| crystal | symmetry | system | method | remark | result |
|---|---|---|---|---|---|
| AgCuN₂ | C2/m | - | r2SCAN | without LO-TO splitting | maximum zone-center phonon frequency (no LO-TO splitting) 574 cm⁻¹ |
| ScPdAs | F-43m | - | WC | - | CBM effective mass 0.58 m_0 |
| Cu₂ZnY₂Se₅ | Cm | - | r²SCANh | doubtful: it relaxed to a cell whose proportions differ from the given one's by over 8% | computed minimum direct band gap 1.821 eV |
| Rb₂AuCl | R3m | - | mTASK | doubtful | harmonic average of the effective mass of holes over crystal directions 4.792 m_0 |
| YCuMnGe₂ | I4̄m2 | +0.75% uniaxial deformation along [110] | PBEsol+DMFT | - | maximum long-time d-shell magnetic moment in the paramagnetic phase 3.121 μB; maximum instantaneous local moment of a d shell 3.349 μB |
| Ga₃PAsSb | Imm2 | - | PBEsol | - | formation energy -0.23 eV atom⁻¹ |
| Cd4MnSe2Te3 | Imm2 | - | HSE06 | not the ground state; without LO-TO splitting | maximum zone-center phonon frequency (no LO-TO splitting) 201 cm⁻¹ |
| TaPtS3Se | Pm | - | rev-vdW-DF2 | - | electronic density of states near the Fermi level (within about 0.4 eV) 0.396 states/eV per atom |
| BeSn2ZnTe4 | C2/m | - | r²SCAN+SOC | - | electronic density of states near the Fermi level (within about 0.2 eV) 0.227 states/eV per atom |
| Li₃VS₃Se | R3m | - | r2SCAN | without LO-TO splitting | maximum zone-center phonon frequency (no LO-TO splitting) 524 cm⁻¹ |
| Y₄Sn₂N | I4/mmm | - | PBEsol | - | resistivity ρ at 300 K 109.4 uOhm cm |
| Fr2CsRbPt2H4 | Amm2 | - | HSE06 | - | highest Γ-point phonon frequency of the simulation cell 1964 cm⁻¹; formation energy referenced to the Amm2 phases of Fr₃CsPt₂H₄ and CsRb₃Pt₂H₄ 4.289 meV/atom |